Calculated properties

1. first transition state in the aqueous cleavage of the Si-H bond of SiH3-H by water (helped by NH3), 3 further explicit waters, etchant at 1 mol/L, associative path; at this point: Si-O forms and H transfer: ωB97M-V/SMD//B3LYP-D4 Si–H(leaving group) Wiberg bond index 0.86, IAO partial charge of the central Si 0.60 e, partial charge on the leaving hydrogen from intrinsic atomic orbital analysis -0.24 e, WBI of the forming Si–O bond 0.18
2. bixbyite In2O3 [Ia-3], Zn on In's site next to a vacancy of In, on the In site with 6 O neighbours at a mean 2.18 Å and the In site with 6 O neighbours at a mean 2.19 Å, net spin 3 μB at charge +1 and 2 μB at charge 0: HSE06 (remark: the same atoms are lower as another defect; the spin is unsure; such energies were too low in their lab check) vertical emission energy for radiative electron capture at charge state +1 0.76 eV, vertical excitation energy from the defect level to the CBM, initial charge state 0 2.60 eV
3. third intermediate in the aqueous cleavage of the Ge-N bond of GeF3-NHGe(OH)3 (a cluster model of the oxidised surface of a nitride of Ge) by HF, 3 further explicit waters, etchant at 1 mol/L, associative path; at this point: adduct: ωB97M-V/SMD//B3LYP-D4 Ge–N(leaving group) Wiberg bond index 0.48, IAO partial charge of the central Ge 1.86 e, partial charge on the leaving nitrogen from intrinsic atomic orbital analysis -0.89 e, bond order (Wiberg) of the new Ge–O linkage 0.77
4. reaction Al(CH<sub>3</sub>)<sub>2</sub>Cl* → Al(CH<sub>3</sub>)Cl* + CH<sub>3</sub>* on Al/Rh-terminated RhAl(110) precovered with 3.0 PF<sub>3</sub> per nm², surface cell area 1.01 nm²: optB88-vdW//rev-vdW-DF2 (remark: the same calculation in rev-vdW-DF2 missed its lab check on clean surfaces' barriers) activation energy from the adsorbed reactant 0.07 eV, apparent activation barrier, referenced to the gas-phase reactant -1.33 eV, difference in gas-referenced transition-state energy between the covered and clean surfaces (covered − clean) 0.23 eV
5. diamond cubic silicon [No. 227], zinc–arsenic complex (Zn<sub>Si</sub>–As<sub>Si</sub>), net spin moment: 1 μB for charge 0, 0 μB for charge -1: r²SCAN (remark: less sure for a partly filled level; depends on the cell's size; from an extrapolated curve; such barriers missed their lab check, and real ones can be far lower) classical electron trapping barrier from configuration-coordinate potential energy curves, defect charge 0 before capture 0.84 eV, hole capture barrier E<sub>b</sub> (classical, CCD, initial charge state q = -1) 0.27 eV
6. PZT 50/50 [No. 160], titanium-site gold: DD-RSH-CAM (remark: spin-orbit coupling matters here, and is left out; less sure for a partly filled d or f shell) ε(+/−) − E<sub>v</sub> 1.35 eV, E<sub>c</sub> − ε(+/−) 3.07 eV, ε(−/3−) − E<sub>v</sub> 1.54 eV, E<sub>c</sub> − ε(−/3−) 2.87 eV
7. Ni-Al compound Ni<sub>2</sub>Al<sub>3</sub> [No. 164], random distribution of interstitial oxygen, 12.0 per 100 lattice sites, begun near sites of Ni, with those atoms pushed between the sites instead: PBEsol (remark: not fully relaxed) d<sub>min</sub>(O–O) 2.39 Å, d<sub>min</sub>(O–Ni) 1.97 Å, d<sub>min</sub>(O–Al) 1.70 Å, d<sub>min</sub>(Ni–Ni) 2.48 Å, d<sub>min</sub>(Ni–Al) 2.28 Å, d<sub>min</sub>(Al–Al) 2.58 Å
8. NbC [Fm-3m], interstitial F, another low site, F takes a site of C and pushes that atom out, F next to 6 Nb and 4 C, host C displaced off the lattice sites, 0.42 Å from the nearest ideal C site: PBEsol on rescaled r2SCAN geometries (remark: not checked against measurements) ΔE without ZPE vs. the lowest-energy r2SCAN site (F next to 6 Nb and 4 C, host C off-lattice) 0.25 eV